Rb3Bi2Br3Cl6 (P321) was studied in HSE06, where its calculated smallest valence-to-conduction band separation at the same k-point equals 3.70 eV, its calculated Eg^SOC equals 2.53 eV and its calculated SOC-corrected minimum direct gap equals 2.71 eV. RbHg2UCl6 (P-3m1) was studied in HSE06, where its calculated smallest valence-to-conduction band separation at the same k-point equals 2.41 eV. K4NpO5 (P-1, no. 2) was studied in HSE06, where its calculated smallest valence-to-conduction band separation at the same k-point equals 4.00 eV. Within HSE06, KBi(SO4)2 (R32) is found to have a calculated smallest valence-to-conduction band separation at the same k-point of 5.92 eV, a calculated Eg^SOC of 4.56 eV and a calculated SOC-corrected minimum direct gap of 4.67 eV. Within HSE06, TlGd2CuS4 (Cmcm) is found to have a calculated smallest valence-to-conduction band separation at the same k-point of 2.13 eV and a calculated Eg^SOC of 1.72 eV. LaBrClF (R3m, no. 160) was studied in HSE06, where its calculated smallest valence-to-conduction band separation at the same k-point equals 5.56 eV, its calculated Eg^SOC equals 5.22 eV and its calculated SOC-corrected minimum direct gap equals 5.38 eV. Within GW (G0W0@r2SCAN), MgGa2Te4 (I-4, no. 82) is found to have a calculated smallest valence-to-conduction band separation at the same k-point of 2.81 eV, a quasiparticle weight at the valence band maximum of 0.77, a QP weight at the CBM of 0.79, a calculated Eg^SOC of 2.32 eV and a calculated SOC-corrected minimum direct gap of 2.52 eV. LiAu3ZrTe4 (P-43m, no. 215) was studied in HSE06, where its calculated smallest valence-to-conduction band separation at the same k-point equals 1.66 eV, its calculated Eg^SOC equals 1.55 eV and its calculated SOC-corrected minimum direct gap equals 1.60 eV. KPaPd2Sb2 (P-3m1, no. 164) was studied in HSE06, where its calculated smallest valence-to-conduction band separation at the same k-point equals 0.60 eV, its calculated Eg^SOC equals 0.36 eV and its calculated SOC-corrected minimum direct gap equals 0.59 eV. Within r2SCAN+rVV10, C18H14BrN3O2 (P-1, no. 2) is found to have a calculated smallest valence-to-conduction band separation at the same k-point of 1.76 eV. MgNb2Rh3Bi3 (Cc, no. 9) was studied in HSE06, where its calculated smallest valence-to-conduction band separation at the same k-point equals 1.27 eV, its calculated Eg^SOC equals 1.21 eV and its calculated SOC-corrected minimum direct gap equals 1.21 eV. Cs2Al2Si3S10 (Fdd2, no. 43) was studied in r2SCAN+rVV10, where its calculated smallest valence-to-conduction band separation at the same k-point equals 3.77 eV.